First-principles data

1. Cs₃US₄ (P2/c): r²SCAN+rVV10 E above hull 0.0 meV/atom, cohesive energy of the solid 4.19 eV/atom, density 4.59 g/cc, DFT+SOC formation energy -1.618 eV/atom
2. TlBiSe₂ (R3̄m): DFT-HSE06 calculated VBM–CBM gap 0.50 eV